DFT results

## Nb₅Zn (P6̄2m, no. 189)
OFR2 results
formation energy: 0.21 eV/atom

## Pb₄MgSe₅ (R3̄m, no. 166)
PBEsol results
formation energy: -0.66 eV/atom

## Fe₃Zn (P4/mmm, no. 123)
HSE06 results
formation energy: 0.00 eV/atom

## Mg₂ScNbO₆ (R3, no. 146)
SevenNet-0 (machine-learned potential) results
formation energy: -2.92 eV/atom

## InSiO₃ (P3̄1m, no. 162)
LDA results
formation energy: -2.21 eV/atom

## SrCaNI (R3m, no. 160)
BLYP+D3(BJ) results
formation energy: -1.92 eV/atom

## Ca₅S₄Se (C2/m, no. 12)
r²SCAN results
formation energy: -2.44 eV/atom

## TiHfCu2Ge4 (P4mm)
HSE06 results
remark: doubtful: it includes the strain energy of another functional's geometry
formation energy: -0.39 eV/atom

## Sn₃Ge₂Pb (I4̄m2, no. 119)
PBEsol results
formation energy: 0.11 eV/atom

## W₃Mo₂C₅ (P6̄m2, no. 187)
HSE06 results
formation energy: -0.20 eV/atom

## NaLiBeS2 (Ima2)
optB88-vdW results
remark: doubtful: it includes the strain energy of another functional's geometry
formation energy: -1.31 eV/atom

## KNa2CuO2 (I4/mmm)
r²SCAN results
formation energy: -1.26 eV/atom

## LaTiSi (P4/nmm, no. 129)
optB86b-vdW results
formation energy: -0.59 eV/atom

## MgCd₃Hg₂Te₆ (P3m1, no. 156)
PET-OMAD-S (machine-learned potential) results
formation energy: -0.37 eV/atom

## Sc₂TeS (P6₃/mmc, no. 194)
HSE06 results
formation energy: -1.73 eV/atom

## Lu₃H₃I₂ClBr₃ (Cm, no. 8)
PET-OMat-S+D3(BJ) (machine-learned potential) results
formation energy: -1.68 eV/atom